crystal	symmetry	system	functional	result
LuSbI6	#5	Br dopant on an I site (BrI) (site 3 of 3), 1 in 24	DD-r²SCANH	calculated maximum gap around the Fermi energy 3.609 eV; calculated E_LUMO − E_HOMO 3.609 eV
LuPb2 intermetallic	#139	(110) slab, 10.9 Å film	r2SCAN	specific surface energy 0.65 J/m²